First-principles data

Within G0W0@r²SCAN, trigonal WAs2Te2 [P3m1] (start: r²SCAN) is found to have a minimum direct band gap E_g (G0W0 on r2SCAN) of 1.30 eV and an E_g,dir − E_g (G0W0 on r2SCAN) of 0.23 eV.